## clean (110) surface of tungsten, N atom (in C6H17N3Si; bonded to 2 C and Si, and to W of the surface; N-C 1.47 to 1.48 Å, N-Si 1.85 Å, N-surface W 2.31 Å) of reacted SiH(NMe2)3 (split into C6H18N3Si (on W) and H (on W)), coverage 0.88 per nm²
RPBE ΔSCF on r2SCAN+rVV10 geometries results
remark: its lab check passed, but had no case like this; other products may be lower
N 1s XPS peak position on a Fermi-referenced binding-energy scale calibrated with one measured line: 399.13 eV

## gaseous Ta(NtBu)Br3, name: tribromo(tert-butylimido)tantalum
binary-encounter-Bethe (BEB) theory on Hartree-Fock orbitals with an ωB97M-V threshold results
remark: not checked against measurements; Hartree-Fock's electronic state may differ from DFT's
total electron-impact ionization cross section at the peak: 27.3 Å²
electron energy E_max at peak ionization cross section: 70 eV

## MoO2I2 + CH3 → MoO2I + CH3I TS (abstraction, gas phase), doublet path
ωB97X-D3(BJ) results
length of the Mo-I bond being cleaved: 2.55 Å
bond order (Mayer) of the Mo–I bond undergoing cleavage: 1.11
length of the developing carbon–iodine bond: 2.70 Å
Mayer bond index for the forming C-I bond: 0.33

## MgO [Fm-3m], Cu on Mg's site, in its lowest form at each charge
r2SCAN meta-GGA results
remark: not checked against measurements
principal value of the isotropic elastic dipole tensor, P, for q = -1 and E_F = E_VBM (positive = expansive): 4.6 eV

## one Re atom on free-standing graphene with a four-atom vacancy (one C plus its three nearest neighbours removed) whose 6 rim atoms each carry one H, where it lands, in a periodic sheet of 74 atoms
r2SCAN+rVV10 results
work function on the side with the atom: 4.14 eV

## gas-phase reaction Ti(MeCp)(OiPr)3 → Ti(MeCp)(OH)(OiPr)2 + propene
PBE0-D3(BJ) results
remark: not checked against measurements
ΔH‡ (298 K), one step: 243.6 kJ mol⁻¹
one-step activation entropy at 298 K and 1 bar: -4 J/(mol K)

## ferroelectric Pca2_1 Hf0.5Zr0.5O2(001) film sandwiched between W(110) electrodes under short-circuit conditions, 8 cation planes thick, ordered alloy, bcc W strained to fit the film, abrupt single-domain model, polarization counted from cubic fluorite, with 1/2 F added for each outermost cation at its top interface, polarized toward the top interface
RPBE on r2SCAN+rVV10 geometries results
remark: not checked against measurements; includes any change in the interface's reconstruction
energy change from the stoichiometric interface (relative to F2 at 0 K, uncorrected): -3.41 eV per F added

## bare α-Al2O3(0001), ordered monolayer of the thiol C8H18S (R-SH → RS* + H*, R = octyl, H* on a surface anion), 2.56 molecules per nm², 1 per cell
rev-vdW-DF2 results
remark: not checked against measurements
ΔE_rxn per molecule (vs uncoated surface + gas, negative if favourable): -2.09 eV
reaction energy per unit area relative to the uncoated surface and gas-phase molecules (negative = favorable): -5.3 eV/nm²

## elemental silicon, Co(i)-Ge(Si) complex, charge +1, spin 1, about C2v symmetry, nucleus: Si with 4 Si at 2.35 to 2.36 Å, 4.52 Å from the atom with the most spin, mean of 4 alike
HSE06 hybrid DFT results
spin-up minus spin-down electron count in the atom's Voronoi cell: 0.006 electrons
s-projected spin magnetization within the atom's PAW sphere: 0.001 electrons
net p-electron spin within the atom's projector augmented-wave sphere: 0.003 electrons

## reaction cyclo[CH(SiH3)CHCHCHCH]* → cyclo[CH(SiH2)CHCHCHCH]* + H* on Si-terminated C49-TiSi2(021) (axes a < c < b)
harmonic transition-state theory on r2SCAN+rVV10//rev-vdW-DF2 results
remark: the same calculation in rev-vdW-DF2 missed its lab check on barriers
log10 of the forward rate coefficient in s⁻¹ at 200 °C: 8.1
log10 of the forward rate coefficient in s⁻¹ at 300 °C: 9.1
log10 of the forward rate coefficient in s⁻¹ at 400 °C: 9.9
lg(k_rev/s⁻¹) at 300 °C, site-normalised, unit coverages: 7.8
log10 of the reaction probability per incident gas molecule at 300 °C: 0.0

## substitutional S on the Ru site at the Σ5(310)[001] symmetric tilt grain boundary of CsCl-type RuAl, 1.18 solute atoms per nm²
PBEsol + Landauer transport results
remark: the same calculation in r2SCAN missed its lab check on pure metals' clean boundaries; may not be converged
solute contribution to the specific grain boundary resistance: -0.25 fΩ m²
area-specific resistance: 2.00 fΩ m²
1 − T̄ (T̄ = mean electron transmission probability): 72.4 %
G/A (Landauer): 0.3622 ×10¹⁵ S/m²

## monoclinic hafnium(IV) oxide, point defect B(Hf), in its lowest form at each charge
HSE06 hybrid DFT results
remark: not checked against measurements
relaxation volume of the defect with charge 0: 2.1 Å^3

## clean Ge(001)-(2×1), reaction SiH2Cl2(g) → SiHCl2* + H* (dissociative adsorption; SiHCl2 goes to the Sn atom and H to the Ge atom) at neighbouring atoms of two dimers in one row (bare Ge and bare Sn), 2.56 nm² cell
transition-state theory on r2SCAN+rVV10 results
remark: this method missed its lab check on barriers
log rate (base 10, s⁻¹ per free site) with the gas at 1 Torr as the initial state, at 300 °C: -0.5
log rate (base 10, s⁻¹ per free site) with the gas at 1 Torr as the initial state, at 400 °C: -0.3
log rate (base 10, s⁻¹ per free site) with the gas at 1 Torr as the initial state, at 500 °C: 0.0
log10(k/s⁻¹) from the adsorbed state at 300 °C: 7.2
log10(k/s⁻¹) from the adsorbed state at 400 °C: 7.9
log10(k/s⁻¹) from the adsorbed state at 500 °C: 8.3

## amorphous InGaZnO4, O atom (bonded to 1 In, 1 Ga and 1 Zn; to 2 In, 1 Ga and 1 Zn without the defect; 3.34 Å from the defect) at interstitial H (charge -1; as a hydroxyl; nearest metals In at 2.6 Å, Zn at 2.6 Å, Ga at 2.7 Å, In at 2.7 Å and In at 2.7 Å)
HSE06 on r2SCAN geometries results
remark: such values missed their lab check; a learned potential made the glass; metals trap two of the electrons, and in HSE06 such forms are almost never as stable as charge +1
C_Q(¹⁷O): 4.56 MHz

## Cl at the fcc Cu Σ7 (321)[-111] symmetric tilt GB, one solute atom per 0.96 nm²
GGA-PBEsol results
remark: only its sign in r2SCAN was checked against measurements
Δ(2γ_int) per solute atom in the Rice-Wang model, solute at its most stable site on either fracture surface (negative = embrittling): -2.88 eV

## OSG network (SiCOH) of composition Si32C16O48H32 whose bridging units are 25% CH2, reaction Si-O + HCl → Si-Cl + H-O of one molecule with one Si-O bond, at one 1.63 Å bond picked for a low product, with the attacked Si bonded to 3 O and 1 C, and the leaving O to 2 Si at an angle of 148° to the bond, at the transition state
r2SCAN+rVV10 results
remark: the glass is a bond-switching model
d(Si–O) between the attacked and leaving atoms: 2.14 Å
Si–Cl distance (attacked atom to the molecule's Cl): 2.31 Å
d(Cl_molecule–H_transferred): 2.05 Å
distance between the leaving O and the transferred H: 0.99 Å